DFT results

Formula, Space group, Theory, Result
KGaTe2, "I4/mcm, no. 140", r²SCAN+rVV10, shear modulus of elasticity 15 GPa; tensile modulus 38 GPa
Mo3Pt2N, P4132, r2SCAN, ρ_calc 14.29 g/cm^3; formation energy with respect to competing phases 3 meV per atom; cohesive energy per atom 5.92 eV atom⁻¹; D(E_F) 0.22 per eV per atom